Computed values

According to LDA, Ca2ZnWO6 (I4/m) has an average volume per atom of 11.2 Å³/atom.

At the HSE06 level, Mg4ZnO5 (I4/m) shows an average volume per atom of 9.4 Å³/atom.

At the Hartree-Fock level, NaCaLuH6 (P-6) shows a lowest zone-center optical phonon frequency (negative if imaginary) of -26.80 cm^-1.

At the DD-RSH-CAM level, CaMnSiCO6 (R3) shows a maximum atom-resolved spin moment of 4.548 μB.

At the PET-MAD-S 1.6 (machine-learned potential) level, Al₂AsSb (Pmm2, orthorhombic) shows an average volume per atom of 26.1 Å³/atom.

According to PET-OMat-S (machine-learned potential), HfLi₂K₂Se₄ (C2/m, monoclinic) has a lowest zone-center optical phonon frequency (negative if imaginary) of 43.53 cm^-1.

According to r2SCAN+rVV10, PbBrI (C2/m, monoclinic) has a lattice parameter a of 15.29 angstrom, a lattice constant b of 4.491 angstrom, a unit cell dimension c of 7.719 angstrom, a density of 5.878 g/cm³, a mean NN distance of 3.106 angstrom and a ∠(a, c) of the conventional cell of 118.0 °.

According to EAM (force field), Ta3WCo2 (Fmm2) (-1.5% biaxial strain in the (001) plane) has an average volume per atom of 15.0 Å³/atom.

At the PET-OMat-S (machine-learned potential) level, Bi₂RbCsS₄ (C2, monoclinic) (+2.4% shear strain between [100] and [010]) (remark: without LO-TO splitting) shows a highest optical phonon frequency at Γ of 298 cm^-1.

According to SevenNet-0 (machine-learned potential), Al₂ScN₃ (I-4m2, tetragonal) (-1% uniaxial strain along [001]) has an average volume per atom of 11.9 Å³/atom.

According to r2SCAN+SOC, Zr4RuRh (P4/mmm) has a DOS near EF (about ±0.4 eV) of 0.801 states/eV per atom.

According to LDA, CoTa₃ (P4/mmm, tetragonal) has a DOS near EF (about ±0.2 eV) of 0.939 states/eV per atom and a Fermi-surface average of vF of 3.794 10⁵ m/s.